Formula  Symmetry  Case  Method  Remark  Formation energy per atom [eV atom⁻¹]  measured
Ba2ZrSnO6  Fm-3m, cubic  -  GGA-PBEsol  -  -2.91  -
Ni3SO6  R3  spins ferromagnetic  GGA-PBE  -  -0.63  -
ordered Hf0.5Ti0.5C  P4/mmm, tetragonal  -  PET-OMat-S (machine-learned potential)  -  -0.87  -
Fe3NiB2  Cmcm, orthorhombic  -  r²SCAN  -  -0.23  -
CsN2  I4/mmm, tetragonal  -  PBEsol+D3(BJ)  -  -0.31  -
zirconia  P4_2/nmc, tetragonal  -  r2SCAN+rVV10  -  -3.79  ZrO2 (phase not stated): formation enthalpy -1100 kJ/mol (298 K)
SbGaSe2Te  -  2D slab  GGA-PBEsol  doubtful: it includes the strain energy of another functional's geometry  -0.21  -
BiSbTe3  -  2D slab  GGA-PBE  -  -0.17  -
ordered Sn0.5Ge0.5O2  I-4m2, tetragonal  -  GGA-PBE  -  -1.52  -
Na2Pb6BiSbO12  R-3  -  SevenNet-l3i5 (machine-learned potential)  -  -1.19  -
Mo3SnS8  P-6m2  -  rev-vdW-DF2  -  -0.75  -
TiWO4  Pc  -  GGA-PBE  -  -2.33  -
ordered Mo0.5W0.5Te2  P-3m1, trigonal  -  rev-vdW-DF2  -  -0.15  -
AlNbO2Se2  Cmmm, orthorhombic  -  PW91  doubtful: it includes the strain energy of another functional's geometry  -1.45  -
Au2IrV2C5  Imm2  -  GGA-PBE  -  0.46  -
MoIr  P-6m2, hexagonal  -  GGA-PBEsol  -  -0.21  -